Simulation summary

With rev-vdW-DF2, we obtain for outward diffusion of C at the Ni-terminated δ-Ni2Si(100) surface (axes b < a < c, 1.9 C atoms/nm², from its most stable site up to 2.15 Å deep to that on the surface) (remark: not checked against measurements; a lower minimum on the inner side makes the barrier from there higher; the highest saddle may be that of a move along the surface) a ZPE-corrected barrier minus uncorrected barrier of -0.01 eV. Calculations on inward diffusion of N at the Al/Rh-terminated RhAl(110) surface (the most weakly bound atom of an adsorbed layer of 5.3 N atoms/nm² (4 per cell), with the others left on the surface, from its most stable site on the surface to that up to 2.15 Å deep) with rev-vdW-DF2 (remark: not checked against measurements; metastable, as a structure with two adatoms bonded lies lower; the highest saddle may be that of a move along the surface) yield a ZPE-corrected barrier minus uncorrected barrier of -0.02 eV. Calculations on subsurface H migration toward the (100) surface of Cu (the most weakly bound atom of an adsorbed layer of 10.2 H atoms/nm² (6 per cell), with the others left on the surface, from its most stable site up to 2.15 Å deep to that on the surface) with rev-vdW-DF2 (remark: not checked against measurements; a host atom moved far off its site; metastable, as a structure with another adatom moved lies lower; rough, as the saddle is mainly a motion of other atoms; the saddle leads to a state with another adatom moved) yield a ZPE-corrected barrier minus uncorrected barrier of -0.08 eV and a pre-exp. factor (300 °C) of 1.1e+13 s⁻¹. Calculations on outward C migration at the mixed Si/Ti termination of C54-TiSi2(131) (axes a < b < c, 1.4 C atoms/nm², from its most stable site up to 2.15 Å deep to that on the surface) with rev-vdW-DF2 (remark: not checked against measurements; a host atom moved far off its site; a lower minimum on the inner side makes the barrier from there higher; the highest saddle may be that of a move along the surface; rough, as the saddle is mainly a motion of other atoms; the saddle leads to a state with a displaced host atom) yield a ZPE-corrected barrier minus uncorrected barrier of -0.01 eV and a pre-exp. factor (300 °C) of 5.2e+12 s⁻¹.